Compound & Space group & Theory & Permittivity at 633 nm (ε1) & Permittivity at 633 nm (ε2) \\
\hline
Pt$_2$LaCa$_3$ & Pmc2$_1$ & r2SCAN & -8.1 & 13 \\
Ga$_4$MgY & Immm & r2SCAN & -3.7 & 34 \\